{"compound": "Al6RhTi", "space_group": "P4/mmm", "method": "HISS", "cell volume per atom [Å3/atom]": 14.8}
{"compound": "ZrNbW2Ge2", "space_group": "P4mm", "method": "TM", "cell volume per atom [Å3/atom]": 16.9}
{"compound": "GeSi3", "space_group": "Cmcm", "system": "(001)-plane biaxial strain: -1.5%", "method": "PET-MAD-S 1.6 (machine-learned potential)", "cell volume per atom [Å3/atom]": 20.3}
{"compound": "Cu2ScMg", "space_group": "Fm-3m", "method": "DFT-PBEsol", "cell volume per atom [Å3/atom]": 15.7}